Calculated properties

Crystal; Symmetry; Case; Functional; Remark; Result
Al₂MnSi; P6₃/mmc, no. 194; Sn_Al center, 1 in 16; DFT-LDA; doubtful: it includes the strain energy of another functional's geometry; substitutional energy 1.13 eV
ZrHfSbAs; P-6m2, no. 187; (11-20)-oriented surface, 9.7 Å film; HSE; -; calculated band gap 0.00 eV
NiFe₂Te₂; Ibam, no. 72; 2D slab, 1 layer; r2SCAN+D3(BJ); -; "average nearest-neighbor distance 2.483 Å; separation of the outermost nuclei along the surface normal 3.811 Å; length of lattice vector a 4.694 Å; b 6.121 Å"
SnPb₂STe₂; P-3m1, no. 164; N_S center, 1 in 4; r²SCAN; -; substitutional energy 3.43 eV